Compound, Space group, Case, Theory, Remark, Result
trigonal Y3CuAl3Si2, #157, "gallium substituting for aluminum (Ga_Al), site fraction 1/9", PBEsol, -, ΔE_sub -0.01 eV
triclinic AuAsTe, #2, "(001) surface, 12.1 Å thick film", PBEsol, -, electron work function 4.61 eV
trigonal Fe2Co2PtNi, #156, "neutral nickel antisite on the cobalt site (Ni_Co) (11-fold site), calculated in a cell of 36 atoms", r²SCAN+rVV10, -, density of states within about 0.4 eV of the Fermi energy 0.549 states/eV per atom; spin polarisation near the Fermi level -54.69 %; net spin magnetization integrated over the cell 62.18 μ_B; maximum local spin moment 3.130 μ_B
YAuAgIn, -, "(110) film, about 10 Å thick, with Cu for the outermost Ag", HSE06, -, density of states within about 0.2 eV of the Fermi energy 0.364 states/eV per atom
trigonal In4N2PAs, #156, "neutral vacant indium site (Va_In) (next to 3 N), calculated in a cell of 32 atoms", r2SCAN, -, density of states within about 0.4 eV of the Fermi energy 0.299 states/eV per atom
monoclinic Zr2B, #12, -, HISS, -, computed VBM–CBM gap 0.00 eV
orthorhombic V2MoGe6, #21, "neutral vacant vanadium site (Va_V), calculated in a cell of 36 atoms", HSE06, -, density of states within about 0.4 eV of the Fermi energy 0.313 states/eV per atom
monoclinic NaZnSO4F, #15, "neutral vacant sodium site (Va_Na), 32-atom cell, chemical potentials of the pure elements", LDA, doubtful: it includes the strain energy of another functional's geometry, defect formation enthalpy ΔH_f 5.41 eV
TaCo, Cmcm, "(110) surface, 12.7 Å film", r2SCAN, -, E_surf 2.78 J/m2
In8PAs3Sb4, Pm, "neutral As vacancy (site 3 of 3), 32-atom cell", r2SCAN, -, average nearest-neighbor outward relaxation at the defect site -0.263 Å; maximum host-atom displacement 0.974 Å
tetragonal Sc2CuAl, #123, "zirconium substituting for scandium (Zr_Sc), 12.5% Zr doping", PBEsol, -, density of states within about 0.4 eV of the Fermi energy 0.759 states/eV per atom
hexagonal SrZn3Ga2, #191, "neutral oxygen interstitial (O_i), calculated in a cell of 36 atoms", r²SCAN+D3(BJ)-ATM, -, density of states within about 0.4 eV of the Fermi energy 0.295 states/eV per atom